Calculated properties

Pb5Se5O (C2/m) / GFN1-xTB (tight binding) / Hill shear modulus 24.96 GPa / Young's modulus E in the Hill approximation 67.04 GPa / isotropic Poisson ratio (VRH) 0.343 / polycrystalline P-wave velocity 3.436 km s⁻¹ / polycrystalline shear wave velocity 1.680 km s⁻¹ / Debye temperature from elastic wave velocities 192.9 K
MgBeZn2Te4 (P3m1) / PET-MAD-S 1.6 (machine-learned potential) / Hill shear modulus 21.72 GPa / Young's modulus E in the Hill approximation 56.03 GPa / elastic stiffness c11 75.25 GPa / elastic stiffness c12 30.91 GPa / elastic stiffness c13 23.16 GPa / elastic stiffness c33 95.63 GPa